{"formula": "monoclinic FeCoGeSi", "sg": "No. 4", "xc": "PBEsol", "remark": "doubtful", "density of electronic states g(E) within roughly 0.2 eV on either side of the Fermi level [states/eV per atom]": 0.361, "near-EF spin polarization [%]": -51.11}
{"formula": "tetragonal V2SiN", "sg": "No. 123", "xc": "PET-OMat-S (machine-learned potential)", "remark": "not the ground state", "Hill shear modulus [GPa]": 67.79, "Hill Young's modulus EH [GPa]": 181.1, "elastic stiffness coefficient c11 [GPa]": 296.4, "elastic stiffness coefficient c12 [GPa]": 208.7, "elastic stiffness coefficient c13 [GPa]": 70.65, "elastic stiffness coefficient c33 [GPa]": 366.2}